Hf(NH)F4* on Hf/N-terminated HfN(100) by rev-vdW-DF2 (remark: the program warned about an electronic state) => nearest surface N distance from adsorbate Hf 2.39 Å, minimum Hf-Hf bond length between adsorbate and surface 3.25 Å, nearest surface Hf distance from adsorbate F 2.11 Å, nearest surface Hf distance from adsorbate N 2.08 Å, longest Hf-F bond length in the adsorbate 2.20 Å, Hf-N bond length of the adsorbed species 2.00 Å